Formula & Symmetry & Theory & Remark & Result \\
\hline
fcc krypton & #225 & mTASK & doubtful & harmonic average of the effective mass of holes over crystal directions 2.705 mₑ \\
Mg4La2PtLi & Amm2 & WC & - & DOS near E$_{F}$ (about ±0.2 eV) 0.626 states/eV per atom \\
orthorhombic CoMnTi$_{6}$ & #69 & PBEsol & - & DOS near E$_{F}$ (about ±0.4 eV) 1.264 states/eV per atom \\
trigonal Mn$_{2}$CaSb$_{2}$ & #164 & WC & not the ground state & theoretical band gap 0.00 eV \\